First-principles data

At the r2SCAN level, Sr6PtZn (space group P-31c) shows a ⟨V_Bader⟩(Sr) of 37.5 Å^3, a ⟨V_Bader⟩(Pt) of 63.9 Å^3 and a ⟨V_Bader⟩(Zn) of 72.6 Å^3.

At the r²SCAN+rVV10 level, tetragonal As1 Ca2 K2 P1 (space group P4mm) shows a ⟨V_Bader⟩(K) of 25.8 Å^3, a ⟨V_Bader⟩(Ca) of 15.6 Å^3, a ⟨V_Bader⟩(As) of 55.1 Å^3 and a ⟨V_Bader⟩(P) of 52.8 Å^3.

According to r2SCAN, monoclinic Ca3 In2 N4 (space group C2/c) has a ⟨V_Bader⟩(Ca) of 12.7 Å^3, a ⟨V_Bader⟩(In) of 15.6 Å^3 and a ⟨V_Bader⟩(N) of 17.9 Å^3.

According to r2SCAN, rhombohedral Ga1 Mg1 Pd1 Sr1 (space group R3m) has a ⟨V_Bader⟩(Sr) of 22.7 Å^3, a ⟨V_Bader⟩(Mg) of 8.2 Å^3, a ⟨V_Bader⟩(Pd) of 36.1 Å^3 and a ⟨V_Bader⟩(Ga) of 32.3 Å^3.

At the r2SCAN level, ScFe2In (space group Pmma) shows a ⟨V_Bader⟩(Sc) of 12.4 Å^3, a ⟨V_Bader⟩(Fe) of 14.7 Å^3 and a ⟨V_Bader⟩(In) of 26.8 Å^3.

At the r2SCAN level, tetragonal Ca1 Fe1 Ir1 Si2 (space group I-4m2) shows a ⟨V_Bader⟩(Ca) of 12.6 Å^3, a ⟨V_Bader⟩(Fe) of 13.2 Å^3, a ⟨V_Bader⟩(Ir) of 24.3 Å^3 and a ⟨V_Bader⟩(Si) of 15.6 Å^3.

At the r2SCAN level, monoclinic Mn5 S6 (space group C2/m) shows a ⟨V_Bader⟩(Mn) of 10.6 Å^3 and a ⟨V_Bader⟩(S) of 23.7 Å^3.

At the r2SCAN level, orthorhombic Hf5 In1 Rh6 (space group Immm) shows a ⟨V_Bader⟩(Hf) of 13.0 Å^3, a ⟨V_Bader⟩(Rh) of 20.5 Å^3 and a ⟨V_Bader⟩(In) of 17.2 Å^3.

According to r2SCAN, Co2NiPt8 (space group C2/m) has a ⟨V_Bader⟩(Co) of 9.8 Å^3, a ⟨V_Bader⟩(Ni) of 10.1 Å^3 and a ⟨V_Bader⟩(Pt) of 16.0 Å^3.

According to r2SCAN, rhombohedral Pt1 Sr1 Zn2 (space group R3m) has a ⟨V_Bader⟩(Sr) of 21.4 Å^3, a ⟨V_Bader⟩(Pt) of 30.0 Å^3 and a ⟨V_Bader⟩(Zn) of 19.3 Å^3.

According to r²SCAN+rVV10, orthorhombic Br5 K2 Rh1 (space group Cmcm) has a ⟨V_Bader⟩(K) of 21.7 Å^3, a ⟨V_Bader⟩(Rh) of 14.9 Å^3 and a ⟨V_Bader⟩(Br) of 35.5 Å^3.

According to r²SCAN+rVV10, triclinic C4H10DyN3O12 (space group P-1) has a ⟨V_Bader⟩(Dy) of 12.9 Å^3, a ⟨V_Bader⟩(C) of 6.4 Å^3, a ⟨V_Bader⟩(O) of 15.6 Å^3, a ⟨V_Bader⟩(N) of 7.3 Å^3 and a ⟨V_Bader⟩(H) of 3.3 Å^3.

At the r2SCAN level, Sc4Sb3 (space group I-43d) shows a ⟨V_Bader⟩(Sc) of 13.1 Å^3 and a ⟨V_Bader⟩(Sb) of 37.7 Å^3.

According to r²SCAN+rVV10, monoclinic C9H10O3 (space group P21) has a ⟨V_Bader⟩(C) of 9.9 Å^3, a ⟨V_Bader⟩(H) of 6.2 Å^3 and a ⟨V_Bader⟩(O) of 15.0 Å^3.

At the r2SCAN level, SrYCuSe3 (space group Cmcm) shows a ⟨V_Bader⟩(Sr) of 19.5 Å^3, a ⟨V_Bader⟩(Y) of 14.8 Å^3, a ⟨V_Bader⟩(Cu) of 14.6 Å^3 and a ⟨V_Bader⟩(Se) of 32.7 Å^3.

According to r2SCAN, cubic Ba1 Mg2 (space group Fd-3m) has a ⟨V_Bader⟩(Ba) of 34.1 Å^3 and a ⟨V_Bader⟩(Mg) of 34.4 Å^3.

At the r2SCAN level, Sr3RhPd (space group P21/c) shows a ⟨V_Bader⟩(Sr) of 23.9 Å^3, a ⟨V_Bader⟩(Rh) of 41.1 Å^3 and a ⟨V_Bader⟩(Pd) of 43.7 Å^3.

According to r²SCAN+rVV10, monoclinic Si1 Te3 Y4 (space group P2/c) has a ⟨V_Bader⟩(Y) of 16.9 Å^3, a ⟨V_Bader⟩(Si) of 35.7 Å^3 and a ⟨V_Bader⟩(Te) of 40.7 Å^3.

According to r2SCAN, monoclinic Ge1 Na1 (space group P21/c) has a ⟨V_Bader⟩(Na) of 11.1 Å^3 and a ⟨V_Bader⟩(Ge) of 39.1 Å^3.

At the r²SCAN+rVV10 level, orthorhombic S4 Sn2 Sr1 (space group Pnma) shows a ⟨V_Bader⟩(Sr) of 19.6 Å^3, a ⟨V_Bader⟩(Sn) of 21.2 Å^3 and a ⟨V_Bader⟩(S) of 35.3 Å^3.

According to r2SCAN, trigonal Al2 Mg1 Si2 (space group P-3m1) has a ⟨V_Bader⟩(Mg) of 6.7 Å^3, a ⟨V_Bader⟩(Al) of 7.8 Å^3 and a ⟨V_Bader⟩(Si) of 36.5 Å^3.

At the r2SCAN level, trigonal Al2 Ca1 Si2 Sr1 (space group P-3m1) shows a ⟨V_Bader⟩(Sr) of 20.5 Å^3, a ⟨V_Bader⟩(Ca) of 14.9 Å^3, a ⟨V_Bader⟩(Al) of 14.6 Å^3 and a ⟨V_Bader⟩(Si) of 38.6 Å^3.

At the r²SCAN+rVV10 level, C16H8Cl3Cu2N4S4Se4 (space group P-1) shows a ⟨V_Bader⟩(Cl) of 30.9 Å^3.

According to r2SCAN, tetragonal Al2 Pd9 Zn1 (space group P4/mmm) has a ⟨V_Bader⟩(Pd) of 16.5 Å^3, a ⟨V_Bader⟩(Zn) of 11.3 Å^3 and a ⟨V_Bader⟩(Al) of 7.0 Å^3.